When solid C3H6NSb (SMILES [CH3][Sb]([CH3])[C]#N) (molecular crystal, space group C2/c, 4 formula units per primitive cell) is calculated with rev-vdW-DF2, the mean Sb-C bond length is 2.205 Å, the closest approach of antimony and nitrogen atoms in different molecules is 2.70 Å, the intermolecular d_min(Sb···Sb) is 3.75 Å and the closest approach of antimony and carbon atoms in different molecules is 3.86 Å.